Calculated properties

crystal  case  functional  remark  thermochemical threshold energy at 0 K [eV]
gas-phase ion-pair formation e⁻ + SiF3(OMe) → SiF2(OMe)⁺ + F⁻ + e⁻  -  r2SCAN-D4//ωB97X-D3(BJ)  not checked against measurements  11.57
dissociative electron attachment to gas-phase SiClBr₂I yielding SiBr₂I⁻ + Cl  -  B2GP-PLYP-D3(BJ)//ωB97X-D3(BJ)  not checked against measurements  1.26
gas-phase electron-impact dissociative ionization e + SOF → SO⁺ + F + 2e  -  CCSD(T)//ωB97X-D3(BJ)  not checked against measurements  13.86
gas-phase dissociative electron attachment e⁻ + Rh(Me-amd)(CO) → Rh(CO) + Me-amd⁻  Me-amd: N,N'-dimethylacetamidinato  B2GP-PLYP-D3(BJ)//ωB97X-D3(BJ)  not checked against measurements  1.60
gas-phase dissociative ionization e⁻ + Zr(tBu)Cl3 → ZrCl3 + tBu⁺ + 2 e⁻  -  r2SCAN-D4//ωB97X-D3(BJ)  not checked against measurements  9.21
gas-phase dissociative ionization e⁻ + AlMe2(GeH3) → AlMe2⁺ + GeH3 + 2 e⁻  -  PBE0-D3(BJ)//ωB97X-D3(BJ)  not checked against measurements  9.11
electron-impact fragmentation of ZrF₄(AsH₃) gas into the anion ZrF₄⁻ and the cation AsH₃⁺  -  PBE0-D3(BJ)//ωB97X-D3(BJ)  not checked against measurements  9.43
reaction CrO(OH)(g) + e⁻ → Cr(OH)(g) + O⁻(g)  -  PBE0-D3(BJ)//ωB97X-D3(BJ)  not checked against measurements  3.68